First-principles data

* epsilon-Cu3Sn [Pmmn], averaged over orientations, single crystal with fully diffuse surfaces, with the a axis shorter than b: r²SCAN with spin–orbit coupling + a Boltzmann size-effect model (remark: not checked against measurements; its bulk resistivity comes from a calculation that missed its lab check) 295 K resistivity of a square nanowire, 5 nm × 5 nm cross-section 25.6 μΩ-cm, 295 K resistivity of a square nanowire, 10 nm × 10 nm cross-section 15.9 μΩ-cm, 295 K resistivity of a square nanowire, 20 nm × 20 nm cross-section 11.0 μΩ-cm, 295 K resistivity of a square nanowire, 50 nm × 50 nm cross-section 8.03 μΩ-cm
* lutetium silicide (LuSi) [Cmcm], single-crystalline, (110) top surface, in-plane current with I ⟂ [001], specularity parameter p = 0 at all surfaces: r²SCAN + a Boltzmann size-effect model (remark: not checked against measurements; its bulk resistivity comes from a calculation that missed its lab check) 295 K resistivity of a square nanowire, 5 nm × 5 nm cross-section 121 μΩ-cm, 295 K resistivity of a square nanowire, 10 nm × 10 nm cross-section 76.2 μΩ-cm, 295 K resistivity of a square nanowire, 20 nm × 20 nm cross-section 53.9 μΩ-cm
* L12 CuAu3, single-crystalline, (001) top surface, in-plane current with I ⟂ [100], specularity parameter p = 0 at all surfaces: r²SCAN + a Boltzmann size-effect model (remark: not checked against measurements; its bulk resistivity comes from a calculation that missed its lab check) 295 K resistivity of a square nanowire, 5 nm × 5 nm cross-section 26.0 μΩ-cm, 295 K resistivity of a square nanowire, 10 nm × 10 nm cross-section 15.4 μΩ-cm, 295 K resistivity of a square nanowire, 20 nm × 20 nm cross-section 10.0 μΩ-cm
* MgIn3 intermetallic [Pm-3m], no grain boundaries, completely diffuse surface scattering, orientation average: RPBE + a Boltzmann size-effect model (remark: not checked against measurements; its bulk resistivity comes from a calculation that missed its lab check) 295 K resistivity of a square nanowire, 5 nm × 5 nm cross-section 28.7 μΩ-cm, 295 K resistivity of a square nanowire, 10 nm × 10 nm cross-section 18.9 μΩ-cm, 295 K resistivity of a square nanowire, 20 nm × 20 nm cross-section 14.0 μΩ-cm, 295 K resistivity of a square nanowire, 50 nm × 50 nm cross-section 11.2 μΩ-cm
* bcc V, monocrystalline with (111) top facet, current flow along [10-1], zero surface specularity: r²SCAN + a Boltzmann size-effect model (remark: not checked against measurements; the mean free path is too short for Boltzmann transport to be reliable) 295 K resistivity of a square nanowire, 5 nm × 5 nm cross-section 35.9 μΩ-cm, 295 K resistivity of a square nanowire, 10 nm × 10 nm cross-section 32.6 μΩ-cm, 295 K resistivity of a square nanowire, 20 nm × 20 nm cross-section 31.0 μΩ-cm
* lutetium germanide (LuGe2) [Cmcm], monocrystalline with (111) top facet, current flow along [10-1], zero surface specularity: r²SCAN + a Boltzmann size-effect model (remark: not checked against measurements; its bulk resistivity comes from a calculation that missed its lab check) 295 K resistivity of a square nanowire, 5 nm × 5 nm cross-section 33.9 μΩ-cm, 295 K resistivity of a square nanowire, 10 nm × 10 nm cross-section 26.6 μΩ-cm, 295 K resistivity of a square nanowire, 20 nm × 20 nm cross-section 22.9 μΩ-cm
* CaCu5-type SrCu5 [P6/mmm], monocrystalline with (11-20) top facet, current flow along [0001], zero surface specularity: r²SCAN + a Boltzmann size-effect model (remark: not checked against measurements; its bulk resistivity comes from a calculation that missed its lab check) 295 K resistivity of a square nanowire, 5 nm × 5 nm cross-section 17.3 μΩ-cm, 295 K resistivity of a square nanowire, 10 nm × 10 nm cross-section 11.9 μΩ-cm, 295 K resistivity of a square nanowire, 20 nm × 20 nm cross-section 9.23 μΩ-cm
* lutetium nickel germanide (LuNi2Ge2) [I4/mmm], monocrystalline with (111) top facet, current flow along [1-10], zero surface specularity: r²SCAN + a Boltzmann size-effect model (remark: not checked against measurements; its bulk resistivity comes from a calculation that missed its lab check) 295 K resistivity of a square nanowire, 5 nm × 5 nm cross-section 55.4 μΩ-cm, 295 K resistivity of a square nanowire, 10 nm × 10 nm cross-section 43.2 μΩ-cm, 295 K resistivity of a square nanowire, 20 nm × 20 nm cross-section 36.7 μΩ-cm
* ruthenium silicide (Ru2Si) [Pnma], monocrystalline with (101) top facet, current flow along [010], zero surface specularity: r²SCAN + a Boltzmann size-effect model (remark: not checked against measurements; its bulk resistivity comes from a calculation that missed its lab check) 295 K resistivity of a square nanowire, 5 nm × 5 nm cross-section 40.5 μΩ-cm, 295 K resistivity of a square nanowire, 10 nm × 10 nm cross-section 33.1 μΩ-cm, 295 K resistivity of a square nanowire, 20 nm × 20 nm cross-section 29.4 μΩ-cm
* tantalum silicide (Ta2Si) [I4/mcm], no grain boundaries, completely diffuse surface scattering, orientation average: r²SCAN + a Boltzmann size-effect model (remark: not checked against measurements; its bulk resistivity comes from a calculation that missed its lab check) 295 K resistivity of a square nanowire, 5 nm × 5 nm cross-section 71.7 μΩ-cm, 295 K resistivity of a square nanowire, 10 nm × 10 nm cross-section 54.2 μΩ-cm, 295 K resistivity of a square nanowire, 20 nm × 20 nm cross-section 45.6 μΩ-cm, 295 K resistivity of a square nanowire, 50 nm × 50 nm cross-section 40.8 μΩ-cm
* Li2AgSn intermetallic [F-43m], single-crystalline, (110) top surface, in-plane current with I ⟂ [1-10], specularity parameter p = 0 at all surfaces: r²SCAN + a Boltzmann size-effect model (remark: not checked against measurements; its bulk resistivity comes from a calculation that missed its lab check) 295 K resistivity of a square nanowire, 5 nm × 5 nm cross-section 32.0 μΩ-cm, 295 K resistivity of a square nanowire, 10 nm × 10 nm cross-section 20.7 μΩ-cm, 295 K resistivity of a square nanowire, 20 nm × 20 nm cross-section 14.8 μΩ-cm
* LiPd2Sn [Fm-3m], (111) top surface, current in that plane and perpendicular to [10-1], single crystal with fully diffuse surfaces: r²SCAN + a Boltzmann size-effect model (remark: not checked against measurements; its bulk resistivity comes from a calculation that missed its lab check; the phonons aren't converged; the lattice has imaginary phonons at 295 K in one or more functionals) 295 K resistivity of a square nanowire, 5 nm × 5 nm cross-section 25.2 μΩ-cm, 295 K resistivity of a square nanowire, 10 nm × 10 nm cross-section 17.2 μΩ-cm, 295 K resistivity of a square nanowire, 20 nm × 20 nm cross-section 13.1 μΩ-cm
* ZrNi2Si2 [I4/mmm], (101) top surface, current along [010], single crystal with fully diffuse surfaces: r²SCAN + a Boltzmann size-effect model (remark: not checked against measurements; its bulk resistivity comes from a calculation that missed its lab check) 295 K resistivity of a square nanowire, 5 nm × 5 nm cross-section 45.0 μΩ-cm, 295 K resistivity of a square nanowire, 10 nm × 10 nm cross-section 30.0 μΩ-cm, 295 K resistivity of a square nanowire, 20 nm × 20 nm cross-section 22.5 μΩ-cm
* D022 HfGa3 [I4/mmm], (110) top surface, current along [1-11], single crystal with fully diffuse surfaces: r²SCAN + a Boltzmann size-effect model (remark: not checked against measurements; its bulk resistivity comes from a calculation that missed its lab check) 295 K resistivity of a square nanowire, 5 nm × 5 nm cross-section 43.5 μΩ-cm, 295 K resistivity of a square nanowire, 10 nm × 10 nm cross-section 27.5 μΩ-cm, 295 K resistivity of a square nanowire, 20 nm × 20 nm cross-section 19.4 μΩ-cm
* PtAg3 intermetallic [Pm-3m], monocrystalline with (111) top facet, current flow along [10-1], zero surface specularity: r²SCAN + a Boltzmann size-effect model (remark: not checked against measurements; its bulk resistivity comes from a calculation that missed its lab check) 295 K resistivity of a square nanowire, 5 nm × 5 nm cross-section 23.1 μΩ-cm, 295 K resistivity of a square nanowire, 10 nm × 10 nm cross-section 12.9 μΩ-cm, 295 K resistivity of a square nanowire, 20 nm × 20 nm cross-section 7.77 μΩ-cm
* NiAs-type NiBi, no grain boundaries, completely diffuse surface scattering, orientation average: r²SCAN with spin–orbit coupling + a Boltzmann size-effect model (remark: not checked against measurements; its bulk resistivity comes from a calculation that missed its lab check) 295 K resistivity of a square nanowire, 5 nm × 5 nm cross-section 34.9 μΩ-cm, 295 K resistivity of a square nanowire, 10 nm × 10 nm cross-section 24.2 μΩ-cm, 295 K resistivity of a square nanowire, 20 nm × 20 nm cross-section 18.8 μΩ-cm, 295 K resistivity of a square nanowire, 50 nm × 50 nm cross-section 15.7 μΩ-cm
* yttrium ruthenium silicide (YRu2Si2) [I4/mmm], monocrystalline with (001) top facet, current flow along [100], zero surface specularity: r²SCAN + a Boltzmann size-effect model (remark: not checked against measurements; its bulk resistivity comes from a calculation that missed its lab check) 295 K resistivity of a square nanowire, 5 nm × 5 nm cross-section 58.6 μΩ-cm, 295 K resistivity of a square nanowire, 10 nm × 10 nm cross-section 37.7 μΩ-cm, 295 K resistivity of a square nanowire, 20 nm × 20 nm cross-section 27.4 μΩ-cm
* strontium nickel germanide (SrNi2Ge) [P63/mmc], single-crystalline, (10-10) top surface, in-plane current with I ⟂ [-12-10], specularity parameter p = 0 at all surfaces: r²SCAN + a Boltzmann size-effect model (remark: not checked against measurements; its bulk resistivity comes from a calculation that missed its lab check) 295 K resistivity of a square nanowire, 5 nm × 5 nm cross-section 445 μΩ-cm, 295 K resistivity of a square nanowire, 10 nm × 10 nm cross-section 260 μΩ-cm, 295 K resistivity of a square nanowire, 20 nm × 20 nm cross-section 169 μΩ-cm
* palladium boride (Pd2B) [Pnnm], single-crystalline, (001) top surface, in-plane current with I ⟂ [100], specularity parameter p = 0 at all surfaces: r²SCAN + a Boltzmann size-effect model (remark: not checked against measurements; its bulk resistivity comes from a calculation that missed its lab check) 295 K resistivity of a square nanowire, 5 nm × 5 nm cross-section 23.9 μΩ-cm, 295 K resistivity of a square nanowire, 10 nm × 10 nm cross-section 16.0 μΩ-cm, 295 K resistivity of a square nanowire, 20 nm × 20 nm cross-section 11.9 μΩ-cm
* MnP-type NiSi, monocrystalline with (100) top facet, current flow along [010], zero surface specularity: r²SCAN + a Boltzmann size-effect model (remark: not checked against measurements; its bulk resistivity comes from a calculation that missed its lab check) 295 K resistivity of a square nanowire, 5 nm × 5 nm cross-section 34.1 μΩ-cm, 295 K resistivity of a square nanowire, 10 nm × 10 nm cross-section 21.8 μΩ-cm, 295 K resistivity of a square nanowire, 20 nm × 20 nm cross-section 15.4 μΩ-cm
* D019 Ni3Sn, no grain boundaries, completely diffuse surface scattering, orientation average: r²SCAN with spin–orbit coupling + a Boltzmann size-effect model (remark: not checked against measurements; its bulk resistivity comes from a calculation that missed its lab check) 295 K resistivity of a square nanowire, 5 nm × 5 nm cross-section 47.8 μΩ-cm, 295 K resistivity of a square nanowire, 10 nm × 10 nm cross-section 31.0 μΩ-cm, 295 K resistivity of a square nanowire, 20 nm × 20 nm cross-section 22.3 μΩ-cm, 295 K resistivity of a square nanowire, 50 nm × 50 nm cross-section 17.2 μΩ-cm
* V3PN [Cmcm], averaged over orientations, single crystal with fully diffuse surfaces: PBEsol + a Boltzmann size-effect model (remark: not checked against measurements; its bulk resistivity comes from a calculation that missed its lab check; the mean free path is too short for Boltzmann transport to be reliable) 295 K resistivity of a square nanowire, 5 nm × 5 nm cross-section 105 μΩ-cm, 295 K resistivity of a square nanowire, 10 nm × 10 nm cross-section 93.1 μΩ-cm, 295 K resistivity of a square nanowire, 20 nm × 20 nm cross-section 87.5 μΩ-cm, 295 K resistivity of a square nanowire, 50 nm × 50 nm cross-section 84.4 μΩ-cm
* rock-salt SnP [Fm-3m], monocrystalline with (111) top facet, current flow along [10-1], zero surface specularity: r²SCAN + a Boltzmann size-effect model (remark: not checked against measurements; its bulk resistivity comes from a calculation that missed its lab check) 295 K resistivity of a square nanowire, 5 nm × 5 nm cross-section 28.9 μΩ-cm, 295 K resistivity of a square nanowire, 10 nm × 10 nm cross-section 18.8 μΩ-cm, 295 K resistivity of a square nanowire, 20 nm × 20 nm cross-section 13.7 μΩ-cm
* MoP [P-6m2], averaged over orientations, single crystal with fully diffuse surfaces: r²SCAN + a Boltzmann size-effect model (remark: not checked against measurements; its bulk resistivity comes from a calculation that missed its lab check) 295 K resistivity of a square nanowire, 5 nm × 5 nm cross-section 34.2 μΩ-cm, 295 K resistivity of a square nanowire, 10 nm × 10 nm cross-section 22.5 μΩ-cm, 295 K resistivity of a square nanowire, 20 nm × 20 nm cross-section 16.6 μΩ-cm, 295 K resistivity of a square nanowire, 50 nm × 50 nm cross-section 13.2 μΩ-cm